r2SCAN+rVV10 predicts that LiRhAl3 in Cmcm has an α_V/3 at room temperature (r2SCAN, full QHA) of 13.0 10⁻⁶/K and a percentage of the positive CTE contribution offset by negative-Grüneisen modes at room temperature (r2SCAN) of 0.00 %. r2SCAN meta-GGA predicts that Sc7C2Cl10 in C2/m has a shear modulus of 25 GPa and an elastic modulus of 62 GPa. r2SCAN meta-GGA gives Al3ZnPa2 in P63/mmc a hyperbolic bandwidth of 0.00 eV, a C*_ab of 3, a lightness L* of 81, an a* value of 2, a b* of 2 and a smallest principal plasma frequency ħω_p of 2.94 eV. HSE06, of the electrons alone, at long wavelengths gives BeAg2GeO4 in I-4 a refractive index anisotropy (Δn) of 0.026 and a n of 1.978. r2SCAN meta-GGA predicts that the (111) surface of L12 TiAl3 in Pm-3m has a work function Φ of 4.4 eV. r2SCAN meta-GGA predicts that Cs3TlS2O8 in Pmn21 (remark: without LO-TO splitting) has a highest Γ-point phonon frequency of 1149 cm-1. r2SCAN with independent particles and HSE06's gap predicts that CdP4 in P21/c has a polarization anisotropy of the absorption onset of 0.52 eV and an ε_∞ (IPA) of 10.65. r2SCAN, from the optical spectrum gives hexagonal YSi2 a free-carrier plasma energy of 7.04 eV.